First-principles data

According to DFT (PBEsol), CaPbRu2O6 (I-42m) has an electronic density of states near the Fermi level (within about 0.2 eV) of 0.677 states/eV per atom, a spin polarization ratio near the Fermi energy of -30.32 % and a maximum local spin moment of 0.694 Bohr magnetons. At the DFT-LDA level, Fe2PtNi (Pmmm) (+0.8% biaxial strain in the (010) plane) shows an electronic density of states near the Fermi level (within about 0.2 eV) of 0.747 states/eV per atom, an average vF of 3.416 10⁵ m/s, a spin polarization ratio near the Fermi energy of -28.09 % and a maximum local spin moment of 2.579 Bohr magnetons. At the DFT (PBEsol) level, Mn3Ni2AgP3 (Amm2) (-1.6% (001) biaxial strain) shows an electronic density of states near the Fermi level (within about 0.2 eV) of 0.613 states/eV per atom, a spin polarization ratio near the Fermi energy of -32.54 %, a maximum local spin moment of 2.027 Bohr magnetons, an E(ε) − E(0) of 3.531 meV per atom and an average in-plane normal stress (+ tensile, − compressive) of -2.675 GPa. At the DFT (PBE) level, Mn6ZnGaN2 (Fm-3m) shows an electronic density of states near the Fermi level (within about 0.2 eV) of 0.683 states/eV per atom, a spin polarization ratio near the Fermi energy of -30.44 % and a maximum local spin moment of 1.283 Bohr magnetons. At the PW91 level, TiNbCu4 (F-43m) shows an electronic density of states near the Fermi level (within about 0.2 eV) of 1.589 states/eV per atom. At the DFT (PBE) level, SiPb (P63/mmc) shows an electronic density of states near the Fermi level (within about 0.2 eV) of 0.590 states/eV per atom, a GH of 16.64 GPa, a VRH Young's modulus of 44.92 GPa, an elastic constant C11 of 59.70 GPa, an elastic constant C12 of 38.97 GPa and an elastic constant C13 of 44.45 GPa. At the DFT (PBE) level, β′-NbRu shows an electronic density of states near the Fermi level (within about 0.2 eV) of 1.178 states/eV per atom and an average vF of 4.610 10⁵ m/s. According to r2SCAN meta-GGA, a sheet of TiSnSe4 (+1.5% biaxial strain in its plane) has an electronic density of states near the Fermi level (within about 0.2 eV) of 0.196 states/eV per atom, an E(ε) − E(0) of 4.569 meV per atom and a mean in-plane stress (σxx + σyy)/2 (negative in compression) of 1.152 N/m. According to DFT (PBEsol), PtNi3GeSi3 (Pm) (+1% uniaxial strain along [100]) has an electronic density of states near the Fermi level (within about 0.2 eV) of 0.310 states/eV per atom, an E(ε) − E(0) of 0.631 meV per atom and a tension-positive uniaxial stress of 1.395 GPa. At the optB88-vdW level, Ta5NbC3 (Cm) (-3% biaxial strain in (100), no Poisson relaxation) shows an electronic density of states near the Fermi level (within about 0.2 eV) of 0.254 states/eV per atom. At the r2SCAN meta-GGA level, RhCuAl4 (P4/mmm) shows an electronic density of states near the Fermi level (within about 0.2 eV) of 0.428 states/eV per atom. At the GFN1-xTB (tight binding) level, titanium(IV) sulfide (Fm-3m) shows an electronic density of states near the Fermi level (within about 0.2 eV) of 1.418 states/eV per atom and an average vF of 1.149 10⁵ m/s. According to DFT (PBEsol), Ti2Nb2MoN5 (Cm) (+3.6% (001) biaxial strain) has an electronic density of states near the Fermi level (within about 0.2 eV) of 0.502 states/eV per atom, an E(ε) − E(0) of 43.07 meV per atom and an average in-plane normal stress (+ tensile, − compressive) of 18.29 GPa. According to DFT-LDA, CoCuIn (P3m1) (+0.5% (0001) biaxial strain) has an electronic density of states near the Fermi level (within about 0.2 eV) of 0.739 states/eV per atom, an E(ε) − E(0) of 0.641 meV per atom and an average in-plane normal stress (+ tensile, − compressive) of 1.687 GPa. At the DFT (PBE) level, NbW2Mo (Cmm2) (-3% biaxial strain in (010), no Poisson relaxation) shows an electronic density of states near the Fermi level (within about 0.2 eV) of 0.403 states/eV per atom and an average vF of 7.966 10⁵ m/s. According to DFT (PBE), CoNi2Si6 (P-3m1) (+6.75% shear, axes [1-100] and [0001]) has an electronic density of states near the Fermi level (within about 0.2 eV) of 0.224 states/eV per atom, an E(ε) − E(0) of 12.25 meV per atom and a shear component of the stress tensor of 4.306 GPa.